CoRu (100) surface [Pmma]; DFT (r2SCAN); ΔE_H* (r2SCAN) -0.62 eV; ΔE_S* (r2SCAN) -2.41 eV; E_ads(H) − E_ads(S) (r2SCAN) 1.80 eV
RbMo₃Se₃ (101̄0) surface [P6₃/m]; DFT (r2SCAN); ΔE_H* (r2SCAN) 0.95 eV; ΔE_N* (r2SCAN) 1.59 eV; E_ads(H) − E_ads(N) (r2SCAN) -0.64 eV
CaRhO3 [Cmcm], (011) surface; DFT (r2SCAN); ΔE_H* (r2SCAN) -1.94 eV; energy of adsorption of CH₃ (r²SCAN meta-GGA) -0.78 eV; r2SCAN adsorption energy of H relative to that of CH₃ -1.16 eV
Nb₂S₃ (101̄) surface [P2₁/m]; DFT (r2SCAN); ΔE_H* (r2SCAN) 0.57 eV
Zr3TaN2 [Cmcm]; DFT (r2SCAN); ΔE_H* (r2SCAN) -1.29 eV
ZrAl3-type MnPd₃ (114) surface; DFT (r2SCAN); ΔE_H* (r2SCAN) -0.55 eV; ΔE_S* (r2SCAN) -1.39 eV; E_ads(H) − E_ads(S) (r2SCAN) 0.84 eV
TiTa₅C₆ [C2/m]; DFT (r2SCAN); ΔE_H* (r2SCAN) 0.04 eV; ΔE_Cl* (r2SCAN) -1.51 eV; E_ads(H) − E_ads(Cl) (r2SCAN) 1.55 eV
florenskyite (TiFeP), (210) surface; DFT (r2SCAN); ΔE_H* (r2SCAN) -0.83 eV; ΔE_S* (r2SCAN) -2.18 eV; E_ads(H) − E_ads(S) (r2SCAN) 1.35 eV